Formula & Space group & System & Functional & Result \\
\hline
Mn₂Co₄GeP & I4₁/amd & - & r²SCAN & calculated density 8.35 g/cc; energy above the convex hull of competing phases 54 meV atom⁻¹; cohesion energy 4.40 eV/atom; DOS at EF 0.24 per eV per atom \\
Fe₃Co₄ & R3̄ & - & r²SCAN & calculated density 8.43 g/cc; energy above the convex hull of competing phases 12 meV atom⁻¹; cohesion energy 4.88 eV/atom; DOS at EF 0.60 per eV per atom \\
Ti2Ni3As4 & P63mc & - & r²SCAN+rVV10 & calculated density 6.94 g/cc; energy above the convex hull of competing phases 126 meV atom⁻¹; cohesion energy 4.64 eV/atom; DOS at EF 0.47 per eV per atom \\
Zr₄TaNbN₆ & Pm & - & r²SCAN & calculated density 8.67 g/cc; cohesion energy 7.19 eV/atom; DOS at EF 0.066 per eV per atom \\
InMo3N5 & P3m1 & - & r²SCAN & calculated density 7.90 g/cc; energy above the convex hull of competing phases 23 meV atom⁻¹; cohesion energy 5.24 eV/atom; DOS at EF 0.14 per eV per atom \\
YNbCo & P4/nmm & - & r²SCAN & calculated density 7.04 g/cc; energy above the convex hull of competing phases 35 meV atom⁻¹; cohesion energy 5.14 eV/atom; DOS at EF 0.79 per eV per atom \\
Nb₃Ge₅ & I4/mcm & - & r²SCAN & calculated density 7.76 g/cc; energy above the convex hull of competing phases 477 meV atom⁻¹; cohesion energy 4.72 eV/atom; DOS at EF 0.82 per eV per atom \\
Fe₄Al₅ & P4/m & - & r²SCAN & calculated density 4.94 g/cc; energy above the convex hull of competing phases 60 meV atom⁻¹; cohesion energy 4.26 eV/atom; DOS at EF 0.48 per eV per atom \\
CoAl2 & Pnma & - & r²SCAN & calculated density 4.88 g/cc; energy above the convex hull of competing phases 92 meV atom⁻¹; cohesion energy 4.31 eV/atom; DOS at EF 0.39 per eV per atom \\
Be₇Ni₈Cr₁₄Sn₂O₄₀ & P1 & - & r²SCAN & calculated density 5.16 g/cc; cohesion energy 5.44 eV/atom \\
LaNb₂Sn₂ & Cmcm & no spin & r²SCAN & calculated density 7.38 g/cc; cohesion energy 5.09 eV/atom; DOS at EF 0.813 per eV per atom \\
Y₂ZnAs₂Se & I4/mmm & - & r²SCAN+rVV10 & calculated density 5.66 g/cc; energy above the convex hull of competing phases 152 meV atom⁻¹; cohesion energy 4.54 eV/atom; DOS at EF 0.02 per eV per atom \\
ScIn3S6 & P3m1 & - & r²SCAN+rVV10 & calculated density 4.13 g/cc; energy above the convex hull of competing phases 10 meV atom⁻¹; cohesion energy 4.18 eV/atom \\
B5C2 & Aea2 & - & r²SCAN & calculated density 2.63 g/cc; energy above the convex hull of competing phases 3 meV atom⁻¹; cohesion energy 6.71 eV/atom \\
Sr₃GeO₄ & Pa3̄ & - & r²SCAN & calculated density 5.06 g/cc; cohesion energy 5.22 eV/atom \\
CoAlCrBSe6 & P3 & - & r²SCAN+rVV10 & calculated density 5.09 g/cc; energy above the convex hull of competing phases 78 meV atom⁻¹; cohesion energy 4.05 eV/atom; DOS at EF 0.26 per eV per atom \\